## trigonal BiSnIn(112̄0) surface in No. 156, d_slab = 3.4 Å
DFT-PBEsol results
remark: doubtful
electronic density of states near the Fermi level (within about 0.2 eV): 0.538 states/eV per atom

## orthorhombic InPt₃Rh(001) surface in No. 63, d_slab = 7.9 Å
HSE12 results
calculated electronic band gap: 0.00 eV